Calculated properties

According to r2SCAN, U$_{2}$ON$_{2}$ (space group P3m1) has a ΔE$_{f}$ of -2.18 eV atom⁻¹.